compound; symmetry; case; method; remark; result
RbKNaP; P63mc; -; SOGGA; -; heat of formation -0.20 eV/atom
NbVSe4; Pm; -; r2SCAN+D3(BJ); -; "Voigt–Reuss–Hill shear modulus 26.38 GPa; Young's modulus (Voigt–Reuss–Hill average) 65.69 GPa; largest on-site spin moment 1.417 μB; Poisson's ratio from the Hill-averaged bulk and shear moduli 0.245"
BiInF6; R-3; -; r2SCAN; -; bulk modulus B 16 GPa
Hf2CTe; P63/mmc; -; r2SCAN; -; bulk modulus B 153 GPa
CdPb2Br6; R-3m; -; rVV10; -; "hole conductivity effective mass (directional harmonic mean) 0.826 mₑ; Voigt–Reuss–Hill shear modulus 7.80 GPa; Young's modulus (Voigt–Reuss–Hill average) 20.67 GPa; C11 35.70 GPa; C12 15.29 GPa"
BaCoZnAl; R3m; +1.5% biaxial strain in the (11-20) plane; r2SCAN; -; "cell length a 4.324 Å; c 17.46 Å; volumetric mass density 5.145 g cm⁻³; average nearest-neighbor distance 2.655 Å; min. Al–1NN distance 2.470 Å; longest Al–neighbour distance in the first coordination sphere 2.555 Å"
Tl2PbBr4; C2/m; -1.2% uniaxial strain along [100]; HSE06; -; "longest Br–neighbour distance in the first coordination sphere 3.705 Å; average transverse strain 0.385 %"
infinite-layer SrCuO2; P4/mmm; -; r2SCAN; -; bulk modulus B 124 GPa
Ti2FeCo; P4/mmm; -; PBEsol; -; "cell length a 2.925 Å; c 5.849 Å; volumetric mass density 6.985 g cm⁻³; average nearest-neighbor distance 2.530 Å"
In6GaN7; R3; +1.2% [1-100] uniaxial strain; r2SCAN; -; "strain energy 1.049 meV atom⁻¹; σ (uniaxial, tension positive) 1.956 GPa"
C6H6N2O4S; Cc; applied [001]–[010] shear of +0.75%; r2SCAN+D3(BJ); doubtful; m_e* 5.44 mₑ
U2NiZnSn2; P-6m2; -; SOGGA11; doubtful; heat of formation 0.13 eV/atom
LaNi2Al2; P4/nmm; -; PBEsol; -; heat of formation -0.51 eV/atom
SO3; P21/c; -2% uniaxial strain along [001]; SevenNet-0+D3(BJ) (machine-learned potential); -; "strain energy 0.422 meV atom⁻¹; σ (uniaxial, tension positive) -0.550 GPa"
Cd4AgAl3; P4/mmm; -; PET-MAD-S 1.6 (machine-learned potential); -; wavenumber of the lowest-lying optical phonon at the Brillouin zone centre (negative if imaginary) 24.52 cm⁻¹
C2H8ClN5O; P-1; -; SCAN0; -; theoretical E_gap 6.74 eV
HfSn2S4Se2; P-3m1; -; PET-OMat-S (machine-learned potential); doubtful: it includes the strain energy of another functional's geometry; heat of formation -0.74 eV/atom
C10H12As2O4; P-1; -; r2SCAN+D4; doubtful: it includes the strain energy of another functional's geometry; heat of formation -0.25 eV/atom
PtNb2S6; C2/m; (001) biaxial strain, ε = +1.2%; rev-vdW-DF2; -; "density of states N(E) averaged over approximately E_F ± 0.2 eV 0.149 states/eV per atom; strain energy 1.641 meV atom⁻¹; mean in-plane normal stress in the tension-positive convention 1.352 GPa"
AlTaO4; Cmcm; -; WC; -; theoretical E_gap 3.91 eV
Ni2Cu2InBi; P-6m2; -; PET-OMat-S (machine-learned potential); -; heat of formation 0.13 eV/atom
LuSb2O4Cl; P4/mmm; -; SevenNet-l3i5 (machine-learned potential); -; "C44 20.00 GPa; Poisson's ratio from the Hill-averaged bulk and shear moduli 0.294; longitudinal acoustic velocity (polycrystalline average) 4.424 km/s; v_t (polycrystal) 2.392 km/s; Debye temperature (elastic) 317.9 K"
In3Al2Sb2As3; Imm2; +1% biaxial strain in the (010) plane; r2SCAN; -; "longest As–neighbour distance in the first coordination sphere 2.664 Å; out-of-plane strain ε_⊥ for the (010) orientation -0.623 %"
La2NiCd4Ge2; I4/mmm; -; r2SCAN; -; heat of formation -0.45 eV/atom
Hf2Nb2CN; P3m1; -; r2SCAN; -; V/N 14.8 Å3/atom
BeMg3S2Se2; R3m; -; PBEsol; -; static k value 7.5
CSe2; Cmce; under 3 GPa pressure; r2SCAN+rVV10; -; "cell length a 5.957 Å; lattice parameter b 5.402 Å; c 8.619 Å; volumetric mass density 4.070 g cm⁻³; average nearest-neighbor distance 1.692 Å; min. C–1NN distance 1.692 Å"
Pt2In; P63/mmc; at 15 GPa; PBEsol; -; density of states N(E) averaged over approximately E_F ± 0.2 eV 0.285 states/eV per atom
Gd2Li2In; P4/mbm; -; HSE12s; -; magnetization M 3.30 μB per atom
TaWCo6; Pmm2; under biaxial strain of +2% in the (001) plane, other dimensions fixed; HSE06; doubtful: the cells may be in different spin or electronic states, so their differences needn't come from the stated change; "density of states N(E) averaged over approximately E_F ± 0.2 eV 0.347 states/eV per atom; electron spin polarization in an energy window around E_F -2.91 %; largest on-site spin moment 1.858 μB"
GaAlBi2; Pmm2; (001) biaxial strain, ε = +1.5%; PBEsol; -; mean in-plane normal stress in the tension-positive convention 0.885 GPa
MgNi2Al; P4/mmm; -; HSE06; -; V/N 12.8 Å3/atom